Calculated properties

Calculations on cubic perovskite cesium trifluorozincate with HSE03 yield a calculated E_g of 5.88 eV.